r2SCAN+rVV10 gives Au1 Ba1 Sc1 Te3 (C2/m) a mean Ba Bader volume of 27.2 Å3, a mean Au Bader volume of 27.9 Å3, a mean Sc Bader volume of 12.2 Å3 and a mean Te Bader volume of 39.1 Å3.

r2SCAN gives O1 Sc4 (Cmce) a mean Sc Bader volume of 21.1 Å3 and a mean O Bader volume of 12.4 Å3.